Computed values

Ga2TiO5 [Cmcm] / r²SCAN / gap slope with pressure 17.1 meV/GPa / calculated gap slope with log volume -3.08 eV / hydrostatic bulk modulus 181 GPa
Nb2MoGa2 [P4/mbm] / r²SCAN / calculated band gap 0.00 eV
Sc₅AuSb₂ [Pbam] / r²SCAN / net spin moment (with spin-orbit coupling) 1.53 μB per formula unit
Ca₂Ni₁₂P₇ [P-6] / r²SCAN (remark: metallic, and in good metals electrons carry most of the heat) / electronic thermal conductivity by Wiedemann Franz at 300 K 7.7 W/(m K) / bulk over shear modulus 2.51 / longitudinal sound speed 6.30 km/s / transverse sound speed 3.21 km/s / mean sound speed 3.60 km/s / Debye temperature 465 K / minimum lattice thermal conductivity 1.3 W/(m K)